We ran r2SCAN meta-GGA on NaCrTiO4 in P2_1/c, monoclinic and found that its total magnetic moment per atom is 0.00 μB/atom. We ran r²SCAN+rVV10 on InTa3Se6 in P-62m, hexagonal and found that its total magnetic moment per atom is 0.00 μB/atom. We ran r2SCAN meta-GGA on Co5Ir in R-3m, rhombohedral and found that its total magnetic moment per atom is 0.00 μB/atom. We ran r2SCAN meta-GGA on Pd2Pt3Al2 in Ibam, orthorhombic and found that its total magnetic moment per atom is 0.00 μB/atom. We ran r2SCAN meta-GGA on Ta4SbSe in P4mm, tetragonal and found that its total magnetic moment per atom is 0.00 μB/atom. We ran vdW-DF-cx on LiGe6(BF4)N6F6 in P2_1, monoclinic and found that its total magnetic moment per atom is 0.00 μB/atom. We ran r2SCAN meta-GGA on La3CdP3Te in R3m and found that its total magnetic moment per atom is 0.00 μB/atom. When Sr8AlV3O16 in C2/m, monoclinic is calculated with r²SCAN+U (remark: the magnetic order is undecided), the total magnetic moment per atom is 0.07 μB/atom. When BiSbTeSe2 in R3m, rhombohedral is calculated with r²SCAN+rVV10, the total magnetic moment per atom is 0.00 μB/atom. When Cu2TiO3 in Cm, monoclinic is calculated with r2SCAN meta-GGA, the total magnetic moment per atom is 0.00 μB/atom. When SrLaMgFeO6 in Cm, monoclinic is calculated with r²SCAN+rVV10, the total magnetic moment per atom is 0.00 μB/atom. When Sn4Se3S in R-3m, rhombohedral is calculated with r²SCAN+rVV10, the total magnetic moment per atom is 0.00 μB/atom. We ran r2SCAN meta-GGA on Co13Zn2GeN3 in C2/m, monoclinic (remark: the magnetic order is undecided) and found that its total magnetic moment per atom is 0.84 μB/atom. When Ni4Al2Ti9O25 in P21/m is calculated with r2SCAN meta-GGA, the total magnetic moment per atom is 0.00 μB/atom. When InReN2 in Imma, orthorhombic is calculated with r2SCAN meta-GGA, the total magnetic moment per atom is 0.00 μB/atom. We ran r2SCAN meta-GGA on ScInAl2O6 in P-3m1, trigonal and found that its total magnetic moment per atom is 0.00 μB/atom. When Pd3B2 in R-3c, rhombohedral is calculated with r2SCAN meta-GGA, the total magnetic moment per atom is 0.00 μB/atom. When Pd2Nb5Mo2N6 in P3m1, trigonal is calculated with r²SCAN+rVV10, the total magnetic moment per atom is 0.00 μB/atom. We ran DFT (PBEsol) on V3B8 in P6/mmm and found that its total magnetic moment per atom is 0.00 μB/atom. We ran r2SCAN meta-GGA on Pt4Cu2ZnAl in P4/mmm, tetragonal and found that its total magnetic moment per atom is 0.00 μB/atom. We ran r²SCANh on Sr3WO6 in R-3, rhombohedral and found that its total magnetic moment per atom is 0.00 μB/atom. We ran r2SCAN meta-GGA on Rh2CuAuZn2Ge in Imm2 and found that its total magnetic moment per atom is 0.00 μB/atom. When CuZnGeO4 in P4_122, tetragonal is calculated with HSE06 hybrid DFT, the total magnetic moment per atom is 0.00 μB/atom. When Ba16ThSn15O48 in Fm-3m, cubic is calculated with B3LYP, the total magnetic moment per atom is 0.00 μB/atom.